Calculated properties

We ran DFT-PBEsol on a neutral Al monovacancy (VAl) (site 4 of 4) in Al$_{2}$GaN$_{3}$ (space group #8) (36-atom host supercell) and found that its average displacement of first-nearest-neighbor atoms away from the defect site is 0.203 Å and its maximum change in position of a host atom is 0.221 Å. We ran DFT-r2SCAN on MoWN$_{2}$(100) surface (space group #44) (t$_{film}$ = 4.3 Å) (remark: doubtful: it includes the strain energy of another functional's geometry) and found that its γ$_{surf}$ is 2.17 J/m^2. When Sn$_{2}$GeSiO$_{8}$ (space group #5) is calculated with DFT-PBE, the theoretical density is 3.670 g/cm³, the average nearest-neighbor distance is 1.748 Å, the unit cell dimension a is 7.410 Å, the unit-cell parameter b is 7.382 Å, the cell parameter along the c axis is 7.712 Å and the β angle of the conventional unit cell is 90.25 deg. We ran DFT (LDA) on a (001) surface slab of Ni$_{2}$Pt (~12 Å thick ({110} of the parent cubic lattice)) and found that its theoretical energy gap is 0.00 eV. We ran MACE-MPA-0 (machine-learned potential) on α-sodium azide (remark: doubtful) and found that its enthalpy of formation is -0.21 eV/atom. In the lab, NaN3 (R-3m) shows a formation enthalpy of 0.0552 eV/atom (298 K). When L11 NiCu is calculated with DFT-PBE (remark: doubtful), the DOS within ~0.2 eV of E$_{F}$ is 0.851 states/eV per atom. When Ti$_{2}$FeS$_{4}$(001) surface (space group #12) (t$_{film}$ = 5.0 Å) is calculated with DFT-PBEsol (remark: doubtful), the theoretical energy gap is 0.00 eV. We ran DFT-HSE06 on the (11-20) surface of ScGaN2 (space group P3m1) (10.1 Å film) and found that its EA is 2.03 eV. When the (10-11) surface of rhombohedral Bi (space group R-3m) (7.6 Å film) is calculated with WC (remark: doubtful: it includes the strain energy of another functional's geometry), the γ$_{surf}$ is 0.38 J/m^2. Experimentally, Bi (phase not stated) has a mean surface energy of 0.5 J/m² (513 K). When a two-dimensional (2D) nanosheet of GeAsSe (space group #52) (2 layers thick) is calculated with HSE06@PBE, the theoretical minimum direct energy gap is 2.546 eV. When a two-dimensional (2D) nanosheet of Mn$_{3}$CrO$_{8}$ (space group #166) (2 layers thick) is calculated with PBE+D3(BJ), the electron work function is 7.17 eV. When Br substituting for Se in BiSb3SeTe5 (space group R3m) (1 in 4) is calculated with PBE+D3(BJ), the unit cell dimension a is 4.291 Å, the cell parameter along the c axis is 59.06 Å, the mean dopant-site bond length (CN = 3) is 3.058 Å and the change in average atomic volume is 0.938 %. We ran DFT-PBE on Al$_{2}$GaPAs$_{2}$ (space group #6) and found that its unit cell dimension a is 6.933 Å, its unit-cell parameter b is 4.002 Å and its cell parameter along the c axis is 9.796 Å. When a neutral Ti vacancy (site 1 of 2) in BaSrTi2O6 (space group Cm) (30-atom cell) is calculated with DFT (LDA), the average displacement of first-nearest-neighbor atoms away from the defect site is 0.111 Å and the maximum change in position of a host atom is 0.232 Å. We ran PET-MAD-S 1.6 (machine-learned potential) on Zr$_{2}$HfN$_{3}$(110) surface (space group #139) (t$_{film}$ = 6.8 Å) and found that its γ$_{surf}$ is 1.45 J/m^2. When SnHfS$_{2}$Se$_{2}$ (space group #6) is calculated with PBE+D3(BJ), the unit cell dimension a is 5.985 Å, the unit-cell parameter b is 3.678 Å, the cell parameter along the c axis is 6.526 Å, the theoretical density is 6.003 g/cm³, the average nearest-neighbor distance is 2.580 Å and the β angle of the conventional unit cell is 91.08 deg.